Calculated properties

[DFT (r2SCAN)] CaRh2Ga2 (space group P4/mbm): interband ε_2 at 0.5 eV = 26, interband ε_2 at 0.75 eV = 26, interband ε_2 at 1 eV = 21, interband ε_2 at 1.25 eV = 13, interband ε_2 at 1.5 eV = 17, interband ε_2 at 2 eV = 16
[DFT (r2SCAN)] V3Rh7 (space group C2/m): interband ε_2 at 0.5 eV = 94, interband ε_2 at 0.75 eV = 68, interband ε_2 at 1 eV = 75, interband ε_2 at 1.25 eV = 70, interband ε_2 at 1.5 eV = 65, interband ε_2 at 2 eV = 55
[DFT (r2SCAN)] Ti5Ga2Si2 (space group #64): interband ε_2 at 0.5 eV = 54, interband ε_2 at 0.75 eV = 36, interband ε_2 at 1 eV = 31, interband ε_2 at 1.25 eV = 25, interband ε_2 at 1.5 eV = 24, interband ε_2 at 2 eV = 21
[DFT (r2SCAN)] Mg3Pt3In2 (space group #193): interband ε_2 at 0.5 eV = 131, interband ε_2 at 0.75 eV = 72, interband ε_2 at 1 eV = 44, interband ε_2 at 1.25 eV = 36, interband ε_2 at 1.5 eV = 23, interband ε_2 at 2 eV = 11
[DFT (r2SCAN)] Zr3ZnAl (space group #63): interband ε_2 at 0.5 eV = 46, interband ε_2 at 0.75 eV = 33, interband ε_2 at 1 eV = 27, interband ε_2 at 1.25 eV = 30, interband ε_2 at 1.5 eV = 36, interband ε_2 at 2 eV = 30
[DFT (r2SCAN)] Cu (space group Im-3m): interband ε_2 at 0.5 eV = 0.00, interband ε_2 at 0.75 eV = 0.00, interband ε_2 at 1 eV = 0.00, interband ε_2 at 1.25 eV = 0.04, interband ε_2 at 1.5 eV = 1.5, interband ε_2 at 2 eV = 7.0
[DFT (r2SCAN)] La2Ir4SnSb3 (space group P-4m2): interband ε_2 at 3 eV = 11, interband ε_2 at 5 eV = 8.0
[DFT (r2SCAN)] SrCa2Al4 (space group #71): interband ε_2 at 3 eV = 9.4, interband ε_2 at 5 eV = 4.4
[DFT (r2SCAN)] La6Mg22Al (space group Fm-3m): interband ε_2 at 0.5 eV = 77, interband ε_2 at 0.75 eV = 70, interband ε_2 at 1 eV = 54, interband ε_2 at 1.25 eV = 48, interband ε_2 at 1.5 eV = 40, interband ε_2 at 2 eV = 17
[DFT (r2SCAN)] CaMg4Ag (space group #51): interband ε_2 at 3 eV = 3.9, interband ε_2 at 5 eV = 1.8
[DFT (r2SCAN)] BaPdGaGe2 (space group I-4m2): interband ε_2 at 0.5 eV = 27, interband ε_2 at 0.75 eV = 56, interband ε_2 at 1 eV = 26, interband ε_2 at 1.25 eV = 27, interband ε_2 at 1.5 eV = 26, interband ε_2 at 2 eV = 20
[DFT (r2SCAN)] DyMn12 (space group #119): interband ε_2 at 3 eV = 15, interband ε_2 at 5 eV = 8.3
[DFT (r2SCAN)] Zr5Bi3N (space group #193): interband ε_2 at 3 eV = 13, interband ε_2 at 5 eV = 13
[DFT (r2SCAN)] Hf5PdSb3 (space group #193): interband ε_2 at 3 eV = 13, interband ε_2 at 5 eV = 12
[DFT (r2SCAN)] SrMgAg2Al (space group #119): interband ε_2 at 3 eV = 5.4, interband ε_2 at 5 eV = 3.2
[DFT (r2SCAN)] TiV5Ir2 (space group #115): interband ε_2 at 3 eV = 17, interband ε_2 at 5 eV = 11
[DFT (r2SCAN)] ErCo4B (space group #191): interband ε_2 at 3 eV = 14, interband ε_2 at 5 eV = 6.7
[DFT (r2SCAN)] Ca3Au2Sn2 (space group #12): interband ε_2 at 0.5 eV = 23, interband ε_2 at 0.75 eV = 22, interband ε_2 at 1 eV = 17, interband ε_2 at 1.25 eV = 14, interband ε_2 at 1.5 eV = 14, interband ε_2 at 2 eV = 19
[DFT (r2SCAN)] La2Ni3Si5 (space group #72): interband ε_2 at 0.5 eV = 68, interband ε_2 at 0.75 eV = 44, interband ε_2 at 1 eV = 31, interband ε_2 at 1.25 eV = 21, interband ε_2 at 1.5 eV = 19, interband ε_2 at 2 eV = 19
[DFT (r2SCAN)] MgPdGa (space group #62): interband ε_2 at 0.5 eV = 59, interband ε_2 at 0.75 eV = 58, interband ε_2 at 1 eV = 41, interband ε_2 at 1.25 eV = 33, interband ε_2 at 1.5 eV = 21, interband ε_2 at 2 eV = 15
[DFT (r2SCAN)] AgCuS4 (space group #13): interband ε_2 at 3 eV = 3.6, interband ε_2 at 5 eV = 4.8
[DFT (r2SCAN)] Re3Tc (space group P63/mmc): interband ε_2 at 0.5 eV = 100, interband ε_2 at 0.75 eV = 51, interband ε_2 at 1 eV = 33, interband ε_2 at 1.25 eV = 26, interband ε_2 at 1.5 eV = 24, interband ε_2 at 2 eV = 25
[DFT (r2SCAN)] HfPt4Al3 (space group #166): interband ε_2 at 0.5 eV = 54, interband ε_2 at 0.75 eV = 45, interband ε_2 at 1 eV = 46, interband ε_2 at 1.25 eV = 38, interband ε_2 at 1.5 eV = 27, interband ε_2 at 2 eV = 16
[r²SCAN+rVV10] Ba2CuSb3 (space group #69): interband ε_2 at 3 eV = 9.1, interband ε_2 at 5 eV = 6.7